Crystal & System & Functional & Remark & Energy of mixing from Sc2Te3 and Sb2Te3 as such sheets [meV/atom] \\
\hline
Sc$_{3}$SbTe$_{6}$ & 2D sheet & WC & doubtful: it includes the strain energy of another functional's geometry & -3.670 \\